First-principles data

HSE06 run on In2CS (I-42d), +4.5% uniaxial strain along [110] finished: calculated smallest direct gap = 1.368 eV, optical transition energy (median) = 5.784 eV, energy relative to the unstrained structure = 12.70 meV per atom, tension-positive uniaxial stress = 4.324 GPa
evGW@r2SCAN run on GaAlPAs (Pmm2), biaxially strained by -1% in the (001) plane finished: calculated smallest direct gap = 2.359 eV
LDA run on AgF2H (R-3m), P = 8 GPa finished: calculated smallest direct gap = 1.632 eV
AM05 run on SnSiO4 (Cc), +4.5% shear strain between [001] and [010] finished: calculated smallest direct gap = 3.236 eV
PBEsol run on HgZn5S5Se (P3m1) finished: calculated smallest direct gap = 0.958 eV
DD-RSH-CAM run on NaSrRhF6 (P312) finished: calculated smallest direct gap = 9.422 eV
GW (G0W0@r2SCAN) run on GeO2 (C2/m) finished: calculated smallest direct gap = 4.828 eV [experimental value: GeO2 (rutile, P42/mnm): band gap = 4.68 eV]
N12 run on Ba2Bi2O5 (P21/c) finished: calculated smallest direct gap = 2.158 eV
SCAN+rVV10 run on HfTeF2 (Pmmn) finished: calculated smallest direct gap = 0.660 eV
PBEsol run on thortveitite-type indium disilicate finished: calculated smallest direct gap = 2.846 eV
r2SCAN+D3(BJ) run on ε-Bi2O3 (Pccn) finished: calculated smallest direct gap = 2.663 eV [experimental value: Bi2O3 (β, tetragonal, P-421c): band gap = 2.58 eV]
GW (G0W0@PBEsol) run on Zn4SiGe3O12 (Cm) finished: calculated smallest direct gap = 5.187 eV
PBEsol run on Sr2TeSe2 (I4/mmm), P = 3 GPa finished: calculated smallest direct gap = 1.446 eV
HSE06 run on Ba4PbSeI2 (P2/m) finished: calculated smallest direct gap = 0.157 eV
evGW@r2SCAN run on KTlO (C2/m), -0.8% strain applied along the [100] axis finished: calculated smallest direct gap = 3.099 eV
r2SCAN+D3(BJ)-ATM run on C6Cl6 (hexachlorobenzene) (P2_1/c) finished: calculated smallest direct gap = 3.626 eV